Simulation summary

[PBE0@PBE] W2MoS3Se3 in Cm, monoclinic, 2D sheet, 2-layer: calculated minimum vertical band gap = 2.635 eV
[r2SCAN+rVV10] Ge2SiC (11-20) surface in P3m1, trigonal, 3.5-Å-thick slab: calculated minimum vertical band gap = 0.190 eV